First-principles data

HfZr5 [P6/mmm, No. 191]
functional: r²SCAN
electronic density of states N(E_F) with SO coupling: 0.76 per eV per atom
E_coh with spin-orbit coupling: 5.67 eV/atom

Ba3YNb2O9 [P-3m1]
functional: HSE06
maximum absolute site-projected moment within Nb spheres: 0.18 μB

SrAgGa6 [P4/mmm, No. 123]
functional: r²SCAN
average partial charge on strontium by Bader partitioning: 1.38 e
average partial charge on silver by Bader partitioning: -0.57 e
average partial charge on gallium by Bader partitioning: -0.14 e

Ba6PS2I3 [C2/m]
functional: r²SCAN+rVV10
formation energy per atom: -1.9 eV/atom

PaP [Fm-3m]
functional: r²SCAN
average partial charge on protactinium by Bader partitioning: 1.76 e
average partial charge on phosphorus by Bader partitioning: -1.76 e

Y3Cu4Si2 [C2/m, No. 12]
functional: r²SCAN
D(E_F): 0.38 per eV per atom

NpBrCl2 [Cc, No. 9]
functional: r²SCAN+rVV10
energy above hull (E_hull): 125 meV per atom
cohesive energy E_c: 4.47 eV/atom
crystallographic density D_x: 4.89 g/cm³
DFT+SOC formation energy: -2.155 eV/atom

Pt9GaSn2 [P4/mmm, No. 123]
functional: r²SCAN
minimum platinum–gallium bond distance d_min: 2.76 Å
shortest Pt–Pt bond length: 2.76 Å
minimum platinum–tin bond distance d_min: 2.82 Å